Crystal & Case & Theory & Remark & Isotropic ¹⁴N hfcc [MHz] & ¹⁴N dipolar HFCC A$_{dip}$ (A∥ = A$_{iso}$ + 2A_dip) [MHz] \\
\hline
2H-aluminum nitride & nearest-neighbor O$_{\mathrm{N}}$–C$_{\mathrm{N}}$ pair, charge -1, spin 1/2, about Cs symmetry, nucleus: N with 4 Al at 1.87 to 1.90 Å, 1.9 Å from the atom with the most spin, mean of 2 alike & r²SCAN on HSE06 geometries & this charge is never the stable one; in a test radical the isotropic part was over 25% off the all-electron value & 31.8 & 1.98 \\